Computed values

[BEEF-vdW] B7N3P3As (space group Imm2), +2.4% uniaxial strain along [001], other dimensions held: calculated smallest direct gap = 0.582 eV
[HSE06+BSE] Ca5B3O9F (space group Cm): refractive index at 589 nm with excitons = 1.751
[DFT-r2SCAN] CdMn3Se2Te2 (space group R3m), pressurized to 1 GPa (remark: not the ground state): largest spin moment on one atom = 4.449 μB
[SevenNet-0 (machine-learned potential)] Au2CoSn (space group F-43m): volume = 17.6 Å³/atom
[vdW-DF3-opt1] Zr2Au4Cd3 (space group C2/m): density of states within about 0.2 eV of the Fermi level = 0.447 states/eV per atom
[DFT-PBEsol] B8P6SbAs (space group Amm2), -1.2% [001] uniaxial strain: mean electron mass = 0.30 m_e
[HISS] LaPtGe2Si (space group I4mm): density of states within about 0.2 eV of the Fermi level = 0.200 states/eV per atom
[r2SCAN+D3(BJ)] C6I2N4S2 (space group P2_1/c), pressurized to 6 GPa: calculated band gap = 0.31 eV
[DFT-PBEsol] NiCu (space group P3m1), pressurized to 2 GPa: lattice constant a = 2.468 Å, lattice constant c = 8.129 Å, density = 9.469 g/cm³, mean distance to the nearest neighbour = 2.451 Å, shortest distance from Ni to its first shell of neighbours = 2.433 Å, longest distance from Ni to its first shell of neighbours = 2.487 Å
[MACE-MPA-0 (machine-learned potential)] Pt4CuAl5 (space group P4/mmm): energy of formation = -0.80 eV/atom
[HSE03] TaNbSe (space group Imma): calculated band gap = 0.00 eV
[DFT-r2SCAN] VW4Ge3 (space group I4/mcm), -0.75% biaxial strain in the (001) plane: volume = 14.6 Å³/atom